First-principles data

HSE06 ΔSCF on r2SCAN+rVV10 geometries predicts that a surface Hf atom (bonded to 6 O, and to O of the adsorbate; 4.0 Å below the adsorbate-free surface's top heavy atom) beside intact adsorbed acetylacetone (enol) on amorphous HfO2 with 6.7 F per nm² (coverage 0.84 per nm²) (remark: its lab check passed, but had no case like this; one small patch, and a learned potential made the glass; the surface is metastable, as it has a lower form; its calibration, in a metal, may not carry over; less sure for a transition metal in a compound) has a Hf 4f7/2 core ionization energy (relative to the vacuum level of the surface with no adsorbate, calibrated using one experimental peak) of 21.92 eV.